amorphous In-Zn oxide (In:Zn = 1:3), Zn atom (bonded to 4 O; 3.53 Å from the defect) at an O vacancy (charge +2; the missing O was bonded to 1 In and 3 Zn; nearest metals Zn at 2.1 Å, Zn at 2.1 Å, In at 2.5 Å, Zn at 2.8 Å and In at 3.3 Å) / DFT-r2SCAN (remark: such values missed their lab check; a learned potential made the glass) / C_Q(⁶⁷Zn) -15.1 MHz / EFG asymmetry parameter η 0.49
Pca2₁ HfO₂ with 6.25% Li on cation sites, compensated by vacancies on 4.69% of O sites, stress-free, one quasi-random Hf30Li2O61 cell / r2SCAN+rVV10 (remark: not checked against measurements; uncertain, as one strain is very soft) / Hill-averaged bulk modulus 200 GPa / shear modulus G (VRH) 86 GPa
2H-WS₂ (space group P63/mmc) with Se replacing 2.08% of the S atoms (7.7×10²⁰ cm⁻³), bulk layered crystal, periodic array of neutral dopants, at the undoped r2SCAN+rVV10 lattice, no spin-orbit coupling / r2SCAN on r2SCAN+rVV10 geometries (remark: not checked against measurements) / cell volume times rms matrix element of the dopant potential between conduction states separated by 0.66 Å⁻¹ and lying 0.00 eV from the band edge 6 eV Å³
amorphous In-Ga-Zn oxide (In:Ga:Zn = 1:4:1), Ga atom (neighbours O at 1.87, 1.87, 1.91 and 2.01 Å; H at 1.80 Å; nearest metal In at 2.95 Å; 1.8 Å from the defect) at interstitial H (charge -1; as H on metal; nearest metals Ga at 1.8 Å, In at 1.9 Å, Ga at 2.8 Å, Ga at 3.0 Å and Zn at 3.2 Å) / DFT-r2SCAN (remark: such values missed their lab check; a learned potential made the glass; usually not the lowest form at this charge) / ⁷¹Ga C_Q 20.9 MHz / EFG asymmetry parameter η 0.10
aqueous H₂O₂ with F⁻ oxidizing the Ge-Ge bond of the germanium model cluster GeH(GeH₃)(OH)-GeH₃, 3 further explicit waters, etchant at 1 mol/L, its parts already together, one-step oxidation / LC-ωPBE-D3(BJ)/SMD//B3LYP-D4 (remark: this method missed its lab check) / Gibbs free energy of the reactant complex relative to the separated reactants at 25 °C 18.9 kJ mol⁻¹ / activation Gibbs energy ΔG‡ with respect to separated reactants, 2 Ge–O bonds forming as Ge–Ge and O–O bonds break, with 3 H transfers, 25 °C 175.7 kJ mol⁻¹ / product-complex free energy at 25 °C, referenced to the free reactants -348.6 kJ mol⁻¹
(Ba, Zr) co-substituted perovskite SrTiO₃ (4 Ba on Sr sites and 4 Zr on Ti sites per 8 formula units), one quasi-random cell, stress-free, space group P1, pseudocubic axes a ≤ b ≤ c / PBEsol on r2SCAN+rVV10 geometries (remark: this method missed its lab check) / optical dielectric constant ε_opt (E ∥ a) 5.30 / high-frequency dielectric constant along b 5.27 / optical dielectric constant along the c axis 5.23
NbAl3 (I4/mmm), dissolved Ir, rich limits set by the pure elements or spontaneous vacancies, ignoring other compounds / PBEsol on r2SCAN geometries (remark: the same calculation in r2SCAN missed its lab check) / Q (V_Al mechanism, equilibrium, Nb-rich, from the most stable site) 3.71 eV / equilibrium activation energy Q for diffusion via Al vacancies in the Al-rich limit, measured from its lowest-energy site 5.60 eV
amorphous SiOCN with 11% H (modelled as Si40O40N18C10H14), reaction Si-N + CH3OH → Si-OCH3 + H-N of one molecule with one Si-N bond, at one 1.72 Å bond picked for a low transition state, with the attacked Si bonded to 1 O and 3 N, and the leaving N to 1 H and 2 Si at angles of 116° and 116° to the bond, with the molecule beside it, before it reacts / r2SCAN+rVV10 (remark: the glass is a bond-switching model) / Bader charge on the attacked Si atom 3.14 e / Bader charge on the leaving N atom -1.96 e / AIM charge on the oxygen atom from the reactant molecule -1.22 e / AIM charge on the hydrogen atom being transferred 0.64 e
orthorhombic lead zirconate, potassium dopant on a lead site, on the 4h site with 8 O neighbours at a mean 2.73 Å / DFT-HSE06 / nearest-neighbour K–O distance, charge state +3 2.66 angstrom / displacement of K from the lattice site in charge state +3 0.36 angstrom / nearest-neighbour K–O distance, charge state -1 2.69 angstrom / displacement of K from the lattice site in charge state -1 0.29 angstrom
a free-standing (010) film of 10 cation layers cut from β (C2/m) Ga2O3, indexed on a 12.2 × 3.0 × 5.8 Å cell, with 2 H2O taken up on each face per 69 Å² cell / r2SCAN+rVV10 (remark: not checked against measurements; sensitive to the arrangement of H) / mean cation–O bond length for 2-coordinate O on the higher-vacuum-level side 1.81 angstrom / average net Bader charge of O with 2 cation neighbors at the face with the higher E_vac -1.25 e / mean cation–O bond length for 3-coordinate O on the higher-vacuum-level side 1.90 angstrom / average net Bader charge of O with 3 cation neighbors at the face with the higher E_vac -1.28 e / average bond length d of OH with 1 cation neighbor on the higher-vacuum-level side 1.79 angstrom / mean QTAIM charge of OH bonded to 1 cation at the surface with the higher vacuum energy level -0.62 e
Re (P63/mmc), F migration by the interstitial mechanism / PBEsol on rescaled r2SCAN geometries (remark: not checked against measurements; reaching this path from the most stable site may cost more) / diffusion barrier along [001] without ZPE correction 0.89 eV / diffusion barrier along [001] with r2SCAN zero-point correction 0.83 eV
hydroxyl-covered α-Al₂O₃(0001) surface bearing 15.3 bridging OH groups nm⁻², reaction O-H* + GaEt3 → O-GaEt2* + C2H6 (first ligand exchange), 1.37 nm² cell / RPBE//r2SCAN+rVV10 (remark: not checked against measurements) / E_rxn at the most stable site found (separated products vs. separated reactants) -0.62 eV
gas-phase reaction Al(CH3CH(CH3)O)(CH3)2 + Si(OH)3(Si(OH)3) → Al(CH3CH(CH3)O)(Si(OH)3)(CH3) + Si(OH)3(CH3), second reactant: a molecular model of an oxygen vacancy, which is an Si-Si bond; surface modeled: silica / transition-state theory with Eckart tunneling on r2SCAN-D4//ωB97X-D3(BJ) (remark: not checked against measurements; the pair has a much lower bound form, so the molecule may stay on the site instead; another of the model's groups binds in the highest saddle, which may lie too low; a lower saddle may exist; overstated, as the saddle lies below the reactants) / base-10 logarithm of the limiting high-pressure rate constant k_∞ in cm³ molecule⁻¹ s⁻¹ at 100 °C -19.7 / base-10 logarithm of the limiting high-pressure rate constant k_∞ in cm³ molecule⁻¹ s⁻¹ at 200 °C -19.5 / base-10 logarithm of the limiting high-pressure rate constant k_∞ in cm³ molecule⁻¹ s⁻¹ at 300 °C -19.4 / base-10 logarithm of the limiting high-pressure rate constant k_∞ in cm³ molecule⁻¹ s⁻¹ at 400 °C -19.3
the reaction Al(CH3O)(CH3)2* → Al(CH3O)(CH3)* + CH3* on Al-terminated D023-ZrAl3(110) / RPBE//rev-vdW-DF2 (remark: no saddle, as the path falls straight to the products; the top lies below the separated reactants or products) / proposed-path barrier height above the adsorbed initial state -0.08 eV / E_max(proposed path) − E(gas-phase reactant) -1.03 eV
InGaZnO₄ in the amorphous state, O atom (neighbours Ga at 1.90 Å (which has 4 O), Zn at 1.93 Å (3 O), Zn at 2.14 Å (4 O), In at 2.19 Å (5 O)), defect-free, quenched sample 1, 1 eV broadening, energy scale calibrated to ZnO's measured peak / LAK with a full core hole on r2SCAN geometries (remark: such values missed their lab check; a learned potential made the glass) / E_onset (O K-edge, σ = 0.25 Mb) 532.45 eV / E_centroid (O K-edge XAS, 528–548 eV) 538.59 eV / O K-edge XANES peak energy (peak 1 of 3) 534.4 eV / energy of the 2nd of 3 peaks in the O K-edge XANES 541.2 eV / E_peak (O K-edge absorption, peak 3 of 3) 544.3 eV
elementary step Si₂Cl₆* → SiCl₂SiCl₃* + Cl* on CoSi₂(111) (Si termination) with CH₂CHCH₂ pre-adsorbed at 5.4 per nm², 1.12 nm² cell / harmonic transition-state theory on r2SCAN+rVV10//rev-vdW-DF2 (remark: the same calculation in rev-vdW-DF2 missed its lab check on clean surfaces' barriers; the barrier may be too high, as the path starts above the reactants' lowest state; the surface itself rearranges; the layer rearranges into a higher form than its reference, and a lower one may exist; the barrier may be too low, as DFT didn't follow the whole path; may be too fast, as any rise to the separated fragments isn't counted) / log10 of the unblocked reaction probability per gas-surface encounter at 300 °C (no blocking by the layer) -13.0
HfZrO4 (Pc), S on O's site, on the O site with 1 Hf + 2 Zr neighbours at a mean 2.11 Å, net spin 0 μB at charge 0 and 1 μB at charge -1, in a metastable form at charge 0 / HISS / configuration-coordinate difference ΔQ between the q = 0 and q = -1 equilibrium geometries 1.72 amu^½ Å / largest shift in atomic position between the relaxed 0 and -1 charge states 0.16 angstrom
O vacancy near an interface of the Hf₀.₅Zr₀.₅O₂/SiO₂/Si(001) stack, 0.6 Å into the amorphous SiO2 from interface 2, the first interface of SiO2 with Hf0.5Zr0.5O2, at a site bonded to 2 Si, Fermi level at the VBM of Si, against O2 molecules / DFT-r2SCAN (remark: one site in one model; not checked against measurements) / E_f (q = 0) 5.40 eV
hexagonal gallium nitride, fluorine dopant on a nitrogen site complexed with a manganese dopant on a gallium site, charge +2, spin 2, about Cs symmetry, nucleus: Ga with 4 N at 1.93 to 1.95 Å, 3.25 Å from the atom with the most spin, mean of 2 alike / r2SCAN on HSE06 geometries (remark: the isotropic part lacks core polarization; in a test radical the isotropic part was over 25% off the all-electron value) / A_iso(⁶⁹Ga) 19.8 MHz / Ga-69 dipolar hyperfine constant A_dip (A∥ = A_iso + 2A_dip) 1.34 MHz
bare Mo(110), surface Mo atom (bonded to 10 Mo, and to N and Si of the adsorbate; 0.2 Å above the adsorbate-free surface's top heavy atom; one of 2 alike) beside reacted SiH2(NHtBu)2 (split into C8H21N2Si (on Mo) and H (on Mo)), coverage 0.65 per nm² / r2SCAN+rVV10 (remark: other products may be lower) / length of the shortest molybdenum–molybdenum bond 2.69 angstrom / maximum Mo–Mo bond length 3.24 angstrom / Mo–N(ads) bond length 2.53 angstrom / Mo–Si(ads) bond length 2.86 angstrom
Hf₂Si₂O₅N₂ in the amorphous state, reaction Si-O + H2 → Si-H + H-O of one molecule with one Si-O bond, at one 1.63 Å bond picked for a low product, with the attacked Si bonded to 1 O and 3 N, and the leaving O to 1 Si and 2 Hf at angles of 123° and 126° to the bond, with the molecule beside it, before it reacts / r2SCAN+rVV10 (remark: a learned potential made the glass) / Bader charge on the attacked Si atom 3.12 e / Bader charge on the leaving O atom -1.52 e / Bader charge on the attacking H atom of the molecule 0.07 e / AIM charge on the hydrogen atom being transferred -0.08 e
aqueous conversion of [Hf(HPO4)(OH)(H2O)4]⁺ (pentagonal bipyramidal, singlet, ligand bound by 2 phosphoryl O, protonated at phosphoryl O) to [Hf(HPO4)(OH)(H2O)5]⁺ (dodecahedral, singlet, ligand bound by 2 phosphoryl O, protonated at phosphoryl O), balanced by liquid water; ligand, in any protonation state: phosphate / LC-ωPBE-D3(BJ)/SMD//B3LYP-D4 with no outer waters (remark: not checked against measurements) / standard Gibbs free energy change at 25 °C 21.3 kJ mol⁻¹
reaction Ru(tmm)(CO)3* → Ru(CO)3* + tmm* on Ru(10-15) precovered with 8.9 NH per nm², 1.69 nm² cell, tmm: trimethylenemethane / harmonic transition-state theory on rev-vdW-DF2 (remark: this method missed its lab check on clean surfaces' barriers; no saddle, as the path falls straight to the products; may be too fast, as any rise to the separated fragments isn't counted) / log₁₀ of the forward rate constant k_f (s⁻¹) at 200 °C 12.9 / log₁₀ of the forward rate constant k_f (s⁻¹) at 300 °C 12.9 / log₁₀ of the forward rate constant k_f (s⁻¹) at 400 °C 12.9 / log10 of the unblocked reaction probability per gas-surface encounter at 300 °C (no blocking by the layer) 0.0
ferroelectric orthorhombic hafnium oxide, fluorine dopant on an oxygen site complexed with a titanium dopant on a hafnium site, charge 0, spin 1/2, on the O site with 3 Hf at a mean 2.10 Å, about C1 symmetry, nucleus: O with 1 Ti at 2.09 Å and 3 Hf at 2.11 to 2.22 Å, 2.09 Å from the atom with the most spin / DFT-HSE06 (remark: the electron may be partly the host's own) / oxygen-17 hyperfine interaction tensor eigenvalue closest to zero -4.13 MHz / intermediate-magnitude principal value of the ¹⁷O hyperfine tensor 4.14 MHz / ¹⁷O A-tensor eigenvalue of largest magnitude 5.10 MHz / core-polarization contribution to the ¹⁷O isotropic hyperfine coupling constant 0.93 MHz